Calculated properties

1. LiBaUSe3 (P21/m): r2SCAN+rVV10 average Li Bader charge 0.86 e, average Ba Bader charge 1.45 e, average U Bader charge 1.82 e, average Se Bader charge -1.38 e
2. TiPtCu (Cmcm): r2SCAN meta-GGA average Ti Bader charge 1.54 e, average Pt Bader charge -1.35 e, average Cu Bader charge -0.19 e